First-principles data

formula & space group & method & result \\
\hline
YPd$_6$Sn(211) slab & Fm$\bar{3}$m, No. 225 & DFT-PBEsol & surface energy γ 1.7 J/m² \\
Ti$_{15}$WO$_{32}$ & Fmmm, No. 69 & r2SCANh & theoretical density 4.71 g/cm^3; energy relative to competing phases 24 meV/atom \\
Ca$_3$Cu$_2$Ga$_9$ & Immm, No. 71 & DFT-r2SCAN & shear modulus 46 GPa; elastic modulus (E) 112 GPa \\
Ga$_{15}$RhSn$_8$O$_{40}$ & P1, No. 1 & r2SCANh & total magnetic moment per atom 0.0 Bohr magnetons per atom \\
Zr2AlC MAX phase & P63/mmc & DFT-PBEsol & total magnetic moment per atom 0.0 Bohr magnetons per atom \\
ordered K$_{0.5}$Na$_{0.5}$TaO$_3$(211) slab & Fm$\bar{3}$m, No. 225 & DFT-r2SCAN & E$_{vac}$ − E$_{VBM}$ 6.7 eV \\
NbTe$_4$ & P4/mcc, No. 124 & r2SCAN+rVV10 & bulk elastic modulus 42 GPa \\
Ni4Pt4Cu6Sb5 & I-4 & DFT-r2SCAN & heat of formation -0.1 eV/atom \\
W$_4$CoSi & P4/mcc, No. 124 & DFT-r2SCAN & theoretical density 16.09 g/cm^3; energy relative to competing phases 121 meV/atom; atomization energy per atom 6.95 eV/atom; total DOS at the Fermi energy 0.49 per eV per atom \\
GdCu$_8$Mg$_3$Si$_4$PTe$_3$Se$_{12}$ & Pm, No. 6 & HSEsol & largest atom-resolved magnetic moment 7.00 μB; magnetisation μ$_{0M}$ 0.00 T; E(lowest non-FM order) − E(FM) -2 meV per magnetic atom \\
W$_9$Tc$_{11}$Zn$_3$Si$_{37}$ & P4mm, No. 99 & DFT-r2SCAN & heat of formation -0.4 eV/atom \\
MgInBO$_4$ warwickite & - & DFT-r2SCAN & atomic volume 10 A^3/atom \\